Computed values

Ta2AlLaO8 in C2
functional: DFT (r2SCAN)
remark: doubtful: it includes the strain energy of another functional's geometry
heat of formation: -3.22 eV per atom